compound; space group; case; functional; result
rhombohedral Zr3TaSe8; R-3m, No. 166; atomically thin sheet, 2 layers thick; HSE06+D3(BJ); density of states N(E) averaged over approximately EF ± 0.2 eV 0.320 states/eV per atom
tetragonal ZrPt7Ge2; I4/mmm, No. 139; (100) slab, thickness t = 4.0 Å; mBEEF; density of states N(E) averaged over approximately EF ± 0.2 eV 0.642 states/eV per atom
monoclinic YNiAu; P21/c, No. 14; (001) slab, thickness t = 10.3 Å; GGA-PBEsol; density of states N(E) averaged over approximately EF ± 0.2 eV 0.677 states/eV per atom
TaRh2Zn; I4/mmm; (100) surface, 6.1 Å film; r²SCAN; density of states N(E) averaged over approximately EF ± 0.2 eV 0.978 states/eV per atom
rhombohedral V2AlN; R-3m, No. 166; (11-20) slab, thickness t = 8.6 Å; HSE; density of states N(E) averaged over approximately EF ± 0.2 eV 0.494 states/eV per atom
orthorhombic Ta3W2C5; Immm, No. 71; -; GGA-PBEsol; density of states N(E) averaged over approximately EF ± 0.2 eV 0.364 states/eV per atom
tetragonal Ir4Rh4Ni; I4/mmm, No. 139; (100) slab, thickness t = 8.0 Å; HSE; density of states N(E) averaged over approximately EF ± 0.2 eV 0.813 states/eV per atom
monoclinic SrPt2In2; P21/m, No. 11; -; r2SCAN+SOC; density of states N(E) averaged over approximately EF ± 0.2 eV 0.463 states/eV per atom
orthorhombic CaRuGa2; Pnma, No. 62; (100) slab, thickness t = 7.3 Å; GGA-PBEsol; density of states N(E) averaged over approximately EF ± 0.2 eV 0.515 states/eV per atom
orthorhombic ScCu2Si; Cmcm, No. 63; (001) slab, thickness t = 9.5 Å; r2SCAN+D3(BJ)-ATM; density of states N(E) averaged over approximately EF ± 0.2 eV 0.250 states/eV per atom
hexagonal La2AuZnSi2; P-6m2, No. 187; (11-20) slab, thickness t = 8.5 Å; HSE; density of states N(E) averaged over approximately EF ± 0.2 eV 0.577 states/eV per atom
Cu3Ti-type Cu3Sn; -; -; HSE; density of states N(E) averaged over approximately EF ± 0.2 eV 0.217 states/eV per atom
rhombohedral ordered In0.75Ga0.25P0.5Sb0.5; R3m, No. 160; -; GGA-PBEsol; "density of states N(E) averaged over approximately EF ± 0.2 eV 0.038 states/eV per atom; G_Hill 26.90 GPa; Young's modulus E in the Hill approximation 69.35 GPa; stiffness matrix element C11 94.95 GPa; stiffness matrix element C12 36.99 GPa; stiffness matrix element C13 30.67 GPa"
trigonal Zr2N; P-3m1, No. 164; (10-10) slab, thickness t = 8.5 Å; GGA-PBEsol; density of states N(E) averaged over approximately EF ± 0.2 eV 1.248 states/eV per atom
BaNiZnAs2; I-4m2; (100) surface, 4.1 Å film; vdW-DF3-opt1; density of states N(E) averaged over approximately EF ± 0.2 eV 0.822 states/eV per atom
tetragonal ZrV2Ga4; I4/mmm, No. 139; (101) slab, thickness t = 4.0 Å; r2SCAN+D3(BJ)-ATM; density of states N(E) averaged over approximately EF ± 0.2 eV 0.935 states/eV per atom